Simulation summary

Within r2SCAN+rVV10, F-43m BN(100) on top of P4/mbm RbAlF4(001) is found to have a work of separation of 0.317 J/m², a shortest distance across of 3.07 Å and an interface dipole of 0.858 eV.